formula & case & theory & remark & result \\
\hline
gas-phase reaction Ca(Me-amd)2 + H2O → Ca(OH)(Me-amd) + HMe-amd & Me-amd: N,N'-dimethylacetamidinato & ωB97M-V//PBE0-D3(BJ) & not checked against measurements; the saddle lies below the separated products; the reactants first form a complex; the barrier from the reactants' complex may be much higher & activation enthalpy at 298 K (one step, from separated reactants) -62.8 kJ/mol; Gibbs energy of activation at 298 K and 1 bar (one step, from separated reactants) -19 kJ/mol; Gibbs energy of activation at 500 K and 1 bar (one step, from separated reactants) 12 kJ/mol; Gibbs energy of activation at 700 K and 1 bar (one step, from separated reactants) 42 kJ/mol \\
reaction 2 Ni(Me-amd)2(g) + SiH4(g) → Ni2Si(s) + 2 HMe-amd(g) + 2 CH3NCCH2(g) + 2 CH2NH(g) + 2 H2(g) & HMe-amd: N,N'-dimethylacetamidine, Me-amd: N,N'-dimethylacetamidinate & CCSD(T) with measured sublimation enthalpies and rev-vdW-DF2's formation energy of the solid & - & reaction enthalpy at 298 K 1.76 eV \\